r2SCAN predicts that Sc$_{2}$Pd$_{2}$Ag [P4/mbm] has an E$_{f}$ of -0.7 eV/atom. r2SCAN+rVV10 predicts that a Co dopant on a Pd site (CoPd) in Y$_{4}$Pd$_{2}$Ag [R-3m] (1 in every 8 substituted) has a DOS within ~0.4 eV of E$_{F}$ of 0.758 states/eV per atom. r2SCAN predicts that Ti8Si [I4/mmm] has a lattice parameter a of 8.670 Å, a cell parameter along the c axis of 3.939 Å, a theoretical density of 4.610 g/cm^3, a mean nearest-neighbour distance of 2.797 Å and a minimum nearest-neighbour distance of 2.778 Å. LDA predicts that Zr$_{4}$Ag$_{3}$(100) surface [I4/mmm] (t$_{film}$ = 8.4 Å) (remark: doubtful: it includes the strain energy of another functional's geometry) has a specific surface energy of 2.0 J m⁻². r2SCAN predicts that an Ag dopant on a Zn site (AgZn) in Mg$_{2}$CdZnO$_{4}$ [P-4m2] (1 in every 8 substituted) has a lattice parameter a of 3.339 Å, a cell parameter along the c axis of 9.278 Å, a ⟨d$_{NN}$⟩ (dopant site, 4-fold coordination) of 2.181 Å and a lattice volume change on a per-atom basis of 0.930 %. BEEF-vdW predicts that a Ca dopant on a La site (CaLa) (17-fold site) in La$_{3}$Ru$_{2}$Zn$_{9}$ [C2/m] (1 in every 6 substituted) (remark: doubtful: it includes the strain energy of another functional's geometry) has a substitutional energy of 0.7 eV. r2SCAN+rVV10 gives a sheet of SrPb$_{2}$O$_{2}$Cl$_{2}$ [C2/m] (2 monolayers) an ionization energy of 6.3 eV. HSE06 predicts that the hexagonal BiK2Rb(11-20) surface [P-6m2, #187] (film 15.4 angstroms in thickness) has a calculated direct band gap of 0.221 eV. HSE06 gives VWGe$_{4}$(110) surface [P4/mmm] (t$_{film}$ = 9.3 Å) (remark: doubtful) a work function of 4.4 eV. PET-MAD-S 1.6+D3(BJ) (machine-learned potential) gives SiS$_{2}$ (silicon(IV) sulfide) [P2$_{1}$/c] a B$_{0}$ of 19 GPa. HSE06+D3(BJ) predicts that a neutral Ti self-interstitial (Ti$_{\mathrm{i}}$) in TiPt$_{4}$S$_{4}$Se$_{6}$ [P3m1] (45-atom supercell) has a DOS within ~0.4 eV of E$_{F}$ of 0.193 states/eV per atom. HSE06 gives Nb$_{8}$Fe(001) surface [Fmmm] (t$_{film}$ = 6.8 Å) (remark: doubtful: it includes the strain energy of another functional's geometry) a specific surface energy of 2.1 J m⁻². PBEsol gives a neutral Cl vacancy in Cs2MnCl6 [Fm-3m] (36-atom cell) a total magnetic moment per cell of 13 μB and a maximum atom-resolved spin moment of 3.457 μB. HSE06 gives the (100) surface of PtPd5 [C2/m] (4.5 Å film) a work function of 5.3 eV. HSE06 gives a F dopant on an O site (FO) (site 2 of 3) in ordered Hf$_{0.25}$Ti$_{0.75}$O$_{2}$ [Immm] (1 in every 32 substituted) a calculated largest energy gap near the Fermi level of 2.513 eV, a calculated ε(lowest unoccupied) − ε(highest occupied) of 1.081 eV, a total magnetic moment per cell of 1 μB and a maximum atom-resolved spin moment of 0.364 μB. r2SCAN+D3(BJ) gives O substituting for N in Nb5C4N [R-3m] (1 in 4) a DOS within ~0.4 eV of E$_{F}$ of 0.363 states/eV per atom. PBEsol gives Ni substituting for Al in Ti2WAl [P4/mmm] (1 in 8) a substitutional energy of 0.8 eV. r2SCAN gives BaCa$_{2}$Mg$_{2}$In$_{2}$(11-20) surface [R-3m] (t$_{film}$ = 10.2 Å) a specific surface energy of 0.7 J m⁻². EAM (force field) gives Co$_{4}$Ni$_{5}$ [I4/mmm] a polycrystalline shear modulus in the Voigt-Reuss-Hill approximation of 74.78 GPa, an E$_{Hill}$ of 197.0 GPa, an elastic stiffness constant C$_{11}$ of 307.1 GPa, an elastic stiffness constant C$_{12}$ of 78.02 GPa, an elastic stiffness constant C$_{13}$ of 152.8 GPa and an elastic stiffness constant C$_{33}$ of 232.6 GPa. HSE06 gives a neutral vacancy on the Hf sublattice (VHf) (site 2 of 2) in Hf$_{3}$Rh$_{2}$NiGa$_{2}$Al [Cm] (27-atom supercell, referenced to the pure elements) (remark: doubtful: it includes the strain energy of another functional's geometry) a formation enthalpy of 4.0 eV. MS0 gives a sheet of MgSn$_{4}$ZnO$_{6}$ [Cm] (2 monolayers) (remark: doubtful) an ionization energy of 4.9 eV. r2SCAN gives a Sn dopant on a Sb site (SnSb) in Zr$_{6}$BiSb [Pm-3] (1 in every 8 substituted) a lattice parameter a of 5.653 Å, a ⟨d$_{NN}$⟩ (dopant site, 12-fold coordination) of 3.186 Å and a lattice volume change on a per-atom basis of 0.105 %. LDA predicts that Ca6Sn2NF [Fm-3m] has a volume of 22 Å³/atom. DD-r2SCANH predicts that a neutral K interstitial in K3CuC4N4 [R3c] (48-atom cell) has a calculated largest energy gap near the Fermi level of 5.605 eV, a calculated ε(lowest unoccupied) − ε(highest occupied) of 1.563 eV, a total magnetic moment per cell of 1 μB and a maximum atom-resolved spin moment of 0.060 μB.